First-principles data

WTaSe4 (space group P-6m2, #187)
functional: rev-vdW-DF2
cell length a: 3.376 angstrom
c: 12.97 angstrom

ZrSi, (010)-cut slab, about 8 Å thick
functional: PBE
work function φ: 3.53 eV

keatite (SiO2)
functional: MACE-MPA-0+D3(BJ) (machine-learned potential)
remark: doubtful: it relaxed to a cell whose proportions differ from the given one's by over 8%
E_f: -2.99 eV/atom
measured: SiO2 (α): formation enthalpy -910.86 kJ/mol (298 K)

WMoS3Se (space group P3m1, #156), Bi atom occupying a S lattice site (site 2 of 3), 16.7% Bi
functional: PBE+D3(BJ)
cell length a: 3.196 angstrom
c: 12.76 angstrom
⟨dNN⟩ (dopant site, 3-fold coordination): 2.957 angstrom
ΔV_atom/V_atom: 4.992 %

RuPdSi4 (11-20) (space group R-3m, #166), 8.1 Å film
functional: r2SCAN
work function φ: 4.68 eV

NbVO5 (space group Cm), (010) surface, 9.2 Å film
functional: r2SCAN+rVV10
electron affinity (EA): 4.95 eV

TiVO4 (010) (space group Pmn21, #31), 11.1 Å film
functional: PBE
surface energy per unit area: 0.40 J m-2

SnGeSi2O8 (space group C2, #5)
functional: PBE
mean atomic volume: 16.3 Å³ per atom

MgCd2Cl6 (space group P-31m, #162), 2D form, 1 layer
functional: HSE06@PBE
IP: 8.92 eV

LaSn2Pb (space group P4/mmm)
functional: PET-OMAD-S (machine-learned potential)
Hill shear modulus: 15.05 GPa
modulus of elasticity (Hill average): 41.28 GPa
highest Γ-point phonon frequency of the simulation cell: 130.0 1/cm
formation energy referenced to the Pm-3m phases of LaSn3 and LaPb3: 0.668 meV/atom
polycrystalline Poisson's ratio ν (Hill average): 0.371
polycrystalline P-wave velocity: 2.895 km s⁻¹

Ti2CoNiSi8 (space group Cmmm, #65)
functional: PBE
density of states within about 0.4 eV of the Fermi energy: 0.380 states/eV per atom

MnP, (100)-cut slab, about 8 Å thick, with Te for the outermost P
functional: LDA
work function φ: 4.69 eV

Si3GeSn2 (11-20) (space group P3m1, #156), 6.3 Å film, hydrogen-capped
functional: HSE06
electron affinity (EA): 3.08 eV

AlN (space group F-43m)
functional: PBEsol
remark: doubtful: it includes the strain energy of another functional's geometry
E_f: -1.42 eV/atom
measured: AlN (P63mc): formation enthalpy -76.5 kcal/mol, or -1.66 eV/atom (298 K)

CoPtGeSi (010) (space group Pmc21, #26), 6.0 Å film
functional: LDA
calculated energy band gap: 0.00 eV

W4S5Te3 (space group P3m1, #156), Nb atom occupying a W lattice site (site 4 of 4), 1 in 12
functional: PBE+D3(BJ)
ΔE_sub: -1.38 eV

SnSi3Ge4 (space group P3m1, #156), P atom occupying a Ge lattice site (site 2 of 4), 1 in 16
functional: LDA
ΔE_sub: -0.08 eV

BiSbSeTe2 (space group C2/m, #12)
functional: r2SCAN+D3(BJ)
electron effective mass: 0.10 m_e

InGa2AlSe6 (space group R3, #146), neutral native Ga interstitial, 30-atom cell
functional: PBEsol
maximum host-atom displacement: 1.866 angstrom

TiTaSi4 (space group F222), Zr substituting for Ti, 1 in 6
functional: PBE
cell length a: 4.844 angstrom
b-axis lattice constant: 8.372 angstrom
c: 8.651 angstrom
⟨dNN⟩ (dopant site, 14-fold coordination): 2.898 angstrom
ΔV_atom/V_atom: 1.310 %

Heusler LuCu2In (110), 6.8 Å film
functional: PBE+D3(BJ)
remark: doubtful: it includes the strain energy of another functional's geometry
surface energy per unit area: 1.74 J m-2

Cu (110) (space group Fm-3m, #225), 7.6 Å film
functional: PBEsol
work function φ: 4.55 eV
measured: work function 4.45 eV (fcc, (110) face)

Hg (space group P6/mmm), (11-20) surface, 14.0 Å film
functional: PBE
density of states within about 0.2 eV of the Fermi energy: 0.178 states/eV per atom

HfTaS2Te2 (space group P2/m, #10), 2D form, 1 layer
functional: PBE
remark: doubtful: it includes the strain energy of another functional's geometry
E_f: -0.92 eV/atom

In2GaAlSb4 (space group P1, #1), Ge atom occupying a Ga lattice site, 1 in 4
functional: r2SCAN+SOC
remark: doubtful: it includes the strain energy of another functional's geometry
ΔE_sub: 1.21 eV

In4AlGaAs6 (space group Cm)
functional: HSEsol
calculated energy band gap: 0.70 eV

WTiO4 (010) (space group Cmmm, #65), 10.4 Å film
functional: LDA
calculated energy band gap: 0.00 eV

half-Heusler ScAuSn (110) (space group F-43m, #216), 11.3 Å film
functional: LAK
remark: doubtful: it includes the strain energy of another functional's geometry
surface energy per unit area: 1.20 J m-2

Mg2SnS3 (10-10) (space group P-3m1, #164), 13.1 Å film
functional: optB86b-vdW
remark: doubtful: it includes the strain energy of another functional's geometry
surface energy per unit area: 0.92 J m-2

wurtzite AlP (space group P63mc, #186), neutral F interstitial, 36-atom cell
functional: r2SCAN
maximum host-atom displacement: 0.257 angstrom

Ga4TeSe2S (space group P2/m, #10), 2D form, 1 layer
functional: PBE+D3(BJ)
E_f: -0.46 eV/atom

InGaAl2N4 (11-20) (space group P3m1, #156), 4.8 Å film
functional: PBEsol
surface energy per unit area: 1.86 J m-2